At the r2SCAN+rVV10//rev-vdW-DF2 level, the surface reaction RuO(CH3)F3_ads → RuOF3_ads + CH3_ads over Ru(0001) (remark: this method puts whole depositions too far uphill) shows a reaction energy E_rxn, non-interacting separate adsorbates of -0.55 eV.
At the rev-vdW-DF2//r2SCAN+rVV10 level, the reaction Ru(PhEt)(Et-chd) → RuC8H12* + C8H10* (Ru(PhEt)(Et-chd) = (1-ethyl-1,4-cyclohexadiene)(ethylbenzene)ruthenium) on amorphous Ta2O5 with 4.7 OH/nm² (supercell area of 1.27 nm²) (remark: not checked against measurements; one patch of a glass that a learned potential made; the slab has a lower form) shows an energy of the adsorbed products relative to the separated reactants, with surface annealing of -0.11 eV.
At the rev-vdW-DF2//r2SCAN+rVV10 level, the reaction [C2H3O2]* + MoCp2H2 → H* + [C2H3O2]MoH(C5H5)2* (MoCp2H2 = bis(cyclopentadienyl)dihydridomolybdenum) at a full inhibitor layer of acetic acid (bound by AcOH → C2H3O2* + ½ H2; 5.6 per nm²) on bare TiN(100) (1.78 nm² cell) (remark: not checked against measurements) shows a ΔE_r for forming the adsorbed products from the non-interacting reactants of 1.85 eV.
According to rev-vdW-DF2//r2SCAN+rVV10, the reaction Br* + H* → HBr(g) (recombinative desorption) at two top atoms that surface each other across a trough (Ge-Br and Ge-H) on otherwise H-passivated Si(110) surface (surface supercell of 1.25 nm²) (remark: not checked against measurements) has a ΔE_rxn (separated products) of 2.45 eV.
At the rev-vdW-DF2 level, the reaction CH2C(O)CHC(CH)O* → CH2C(O)CHC(C)O* + H* on Mo(111) (remark: not checked against measurements) shows a reaction energy E_rxn, non-interacting separate adsorbates of -0.79 eV.
According to rev-vdW-DF2//r2SCAN+rVV10, the reaction SiH2Cl* → SiHCl* + H* (decomposition of an adsorbed fragment; the group's H moves to a surface Si atom that is three or more bonds from its site, and its Si atom bonds to a surface Si atom that is two bonds from its site) at the two atoms of one dimer (Si-SiH2Cl and Si-Cl) on otherwise adsorbate-free Si(001)-(2×1) (surface supercell of 2.36 nm²) (remark: not checked against measurements; a bare dimer is flat rather than buckled in some state) has an energy of reaction of -0.32 eV and a best-site reaction energy to the product, among the sites sampled of -0.76 eV.
According to r2SCAN+rVV10//rev-vdW-DF2, the dissociation of adsorbed SiH2Cl2 into adsorbed SiHCl2 and adsorbed H on the Ru/Si-terminated (110) surface of CsCl-type RuSi (remark: not checked against measurements) has a reaction energy E_rxn, non-interacting separate adsorbates of 0.00 eV.
At the rev-vdW-DF2//r2SCAN+rVV10 level, the reaction [S]* + Mo(NtBu)2(NMe2)2 → NMe2* + [S]Mo(NtBu)2(NMe2)* (Mo(NtBu)2(NMe2)2 = bis(tert-butylimido)bis(dimethylamido)molybdenum) at a full inhibitor layer of butanethiol (bound by BuSH → C4H9* + S* + ½ H2; 2.7 per nm²) on bare W(110) (1.48 nm² cell) (remark: not checked against measurements; the separated products may be too high) shows a ΔE, separated reactants → separated products of 3.56 eV.
According to optB88-vdW//rev-vdW-DF2, the surface reaction Ti(CH3)Cl3* + SiCl3* ⟶ Ti(CH3)Cl2* + SiCl4* on the Si-terminated C54-TiSi2(111) slab (remark: this method puts whole depositions too far uphill; a pose that displaces a surface atom is lower) has a reaction energy E_rxn, non-interacting separate adsorbates of 1.01 eV.
At the r2SCAN+rVV10//rev-vdW-DF2 level, BBB* dissociation to B2* + B* at the (111) surface of iridium (remark: not checked against measurements) shows a reaction energy E_rxn, non-interacting separate adsorbates of -0.18 eV.
According to HSE06-D3(BJ)//r2SCAN+rVV10, the reaction O-H* + HfCp2Cl2 → O-Hf(C5H5)2Cl* + HCl (HfCp2Cl2 = dichlorobis(cyclopentadienyl)hafnium) at a full inhibitor layer of acetic acid (bound by AcOH + OH* → C2H3O2* + H2O; 6.7 per nm²), less one molecule per cell, on amorphous HfO2 with 6.7 OH/nm² (supercell area of 1.19 nm²) (remark: not checked against measurements; a surface atom is drawn up, over an unknown barrier; one patch of a glass that a learned potential made) has a ΔE_r for forming the adsorbed products from the non-interacting reactants of 0.16 eV and a ΔE, separated reactants → separated products of 0.45 eV.
At the RPBE//rev-vdW-DF2 level, C2H5(a) → CH3CH(a) + H(a) on the Si-terminated (112) face of the tetragonal polymorph of MoSi2 (remark: not checked against measurements) shows a reaction energy E_rxn, non-interacting separate adsorbates of 0.61 eV.